At the r2SCAN+rVV10 level, CdSiSb₂ (I4̄2d, tetragonal) shows an electron eff. mass (ab plane) of 0.068 m_e and an electron effective mass along the c axis of 0.054 m_e. At the r2SCAN level, Mg₂Sc₂Y (Cmcm, orthorhombic) shows a rigidity modulus of 21.2 GPa, a Young's modulus (Y) of 55.5 GPa, a Poisson's ratio ν of 0.31, a mass density of 2.97 g/cc, a bulk modulus B of 48.0 GPa and a universal anisotropy index A^U of 5.9.